{"formula": "PdBi", "sg": "R-3m, No. 166", "xc": "WC", "remark": "doubtful: it includes the strain energy of another functional's geometry", "energy relative to the Cmc21 structure [meV/atom]": 168.1}
{"formula": "Ge2N2O", "sg": "Imm2, No. 44", "xc": "DFT (LDA)", "energy relative to the Cmc21 structure [meV/atom]": 24.26}
{"formula": "α-SnO", "sg": "P4/nmm, No. 129", "case": "optimized starting from the Cmca phase", "xc": "vdW-DF", "energy relative to the Cmc21 structure [meV/atom]": -99.68}